DFT results

Formula & Case & Functional & Remark & Energy of the heaped or upright form less the flat-lying form [eV] \\
\hline
Ru_5/m-ZrO$_2$($\bar{1}$11) (clean surface) & before reaction with the surface & r2SCAN+rVV10 & this method missed its lab check & -1.06 \\
a 2-atom Ag cluster on Ru(0001), with a full layer of H in fcc hollows & unreacted with the surface & DFT-PBEsol & the same calculation in r2SCAN+rVV10 missed its lab check & 0.95 \\
cluster of 3 Ag atoms on pristine, unpassivated wurtzite ZnO(10$\bar{1}$0) & before reaction with the surface & rev-vdW-DF2 & the same calculation in r2SCAN+rVV10 missed its lab check & 0.24 \\
Ni_2 cluster on a 1T-HfS$_2$ monolayer & before reaction with the surface & rev-vdW-DF2 & the same calculation in r2SCAN+rVV10 missed its lab check & 3.04 \\